a learned potential, quasi-harmonic to first order, on a structure that the potential relaxed and DFT didn't run on Cs2La3SbTe4 [R-3m] finished: α_c (300 K, MLIP) = 16.8 ×10⁻⁶ K⁻¹
HSE06 hybrid DFT run on BaThO3 [Imma] finished: calculated band gap = 5.1 eV